Hf4Mn (space group I4/m, tetragonal) / PBEsol / density of states within about 0.2 eV of the Fermi energy 0.950 states/eV per atom
AlCu (space group P2_1/m, monoclinic) / HSE12 / density of states within about 0.2 eV of the Fermi energy 0.206 states/eV per atom / ⟨v_F⟩ 12.26 10⁵ m/s